Simulation summary

formula & symmetry & case & functional & remark & specific surface energy [J m⁻²] \\
\hline
RbScO$_2$ & P6$_3$/mmc, no. 194 & (10$\bar{1}$0) slab & r2SCAN+rVV10 & - & 0.91 \\
K$_2$InNbO$_5$ & Ima2, no. 46 & (201) slab & DFT-r2SCAN & perhaps lowered by a distortion & 0.63 \\
Fe$_2$Ga & P6$_2$22, no. 180 & (11$\bar{2}$1) slab & DFT-r2SCAN & - & 1.79 \\
Ti$_2$TaO$_3$ & P$\bar{6}$2m, no. 189 & (10$\bar{1}$0) slab & DFT-r2SCAN & - & 1.27 \\